## Li1 O8 Ta3 (C2/c, monoclinic), N substitutional on O (N_O), site 8f at 0.12 0.32 0.08
r²SCAN with HSE06 band edges results
(3+/2+) charge transition level above the VBM: 1.42 eV
(3+/2+) charge transition level below the CBM: 3.52 eV

## As1 Ga1, Sn-Se pair (Sn_Ga–Se_As)
HSE06 results
metastable (2+/+) charge transition level above the VBM: 1.08 eV
metastable (2+/+) charge transition level below the CBM: 0.27 eV
metastable (+/0) charge transition level above the VBM: 0.99 eV
metastable donor ionization energy (+/0): 0.36 eV

## Ti3Zn3N (Fd-3m), (110) surface, ending in Zn over 2 Ti
r2SCAN results
work function φ: 3.92 eV

## Ag3 F14 Hf2 (P-1, triclinic), (110) facet, F-terminated, with Ag beneath
r2SCAN results
theoretical surface band gap: 0.62 eV

## Ga1 In3 O6 (R-3, rhombohedral), Ce substitutional on In (Ce_In), in the growth that favours it most
r²SCAN with HSE06 band edges results
remark: further charges may be stable
defect formation energy with E_F halfway between the VBM and CBM: -0.60 eV

## normal spinel Mg2TiO4 (Fd-3m), Al on Mg's site
r²SCAN with HSE06 band edges results
remark: further charges may be stable
ZPL energy for hole capture by the 0 charge state: 5.33 eV
E_rel (h⁺ capture at q = 0): 0.37 eV
mean energy of the phonons coupled to hole capture by a centre of charge 0: 85 meV
Huang–Rhys factor (lower bound) for hole capture in the 0 charge state: 4.4
classical activation barrier to radiationless hole capture at a centre of charge 0: 16.42 eV
vertical emission energy for radiative hole capture by the 0 state: 4.95 eV

## Ba2GaBiP (P21/m), (001) surface, ending in Ba over Bi
r²SCAN+rVV10 results
mean in-plane tensile surface stress: 0.3 N/m

## Ca1 Ni4 Sn2 (I4/mcm, tetragonal), (101) facet, Ni-terminated, with Sn beneath
r2SCAN results
mean in-plane tensile surface stress: 1.0 N/m

## Ca2AgSi3 (Fmmm), (010) surface, ending in AgSi3 over 2 Ca
r2SCAN results
work function φ: 4.79 eV

## Mg3WN4 (Pmn21), interstitial N, in the growth that favours it most
r²SCAN with HSE06 band edges results
remark: further charges may be stable
E_form at the VBM (q = -3): 14.87 eV

## 3C-SiC, Si vacancy defect (v_Si)
HSE06 results
remark: v_Si(+1) can rearrange into a lower defect; v_Si can rearrange into a lower defect
(+/0) charge transition level above the VBM: 0.07 eV
donor ionization energy (+/0): 2.16 eV

## WFe4Pt5 (P4/mmm), neutral Pt vacancy, site 2h at 0.5 0.5 0.3, Pt-rich
r2SCAN results
energy of formation: 2.24 eV

## Cr3 N1 Sn1 (P-4m2, tetragonal), (001) facet, Cr-terminated, with N beneath
r2SCAN results
work function φ: 4.22 eV

## C2H6CdO6 (P21/c, monoclinic), (100) facet, H-terminated, with O and H beneath, from the bulk band edges
r²SCAN+rVV10 results
ionization energy: 6.66 eV

## alpha-PtO2 (P63mc, hexagonal), Cu interstitial (Cu_i)
r²SCAN+rVV10 with HSE06 band edges results
remark: further charges may be stable
spectral width of the emission at T = 300 K (h⁺ capture, initial q = 0): 0.48 eV

## Mg1 O1, H-Al pair (H_i–Al_Mg)
HSE06 results
pair binding energy (E_F at the VBM, energy cost of separating the pair): -0.32 eV
pair binding energy (E_F at midgap, energy cost of separating the pair): -0.32 eV
pair binding energy (E_F at the CBM, energy cost of separating the pair): 0.71 eV
pair binding energy (neutral defects, energy cost of separating the pair): 3.08 eV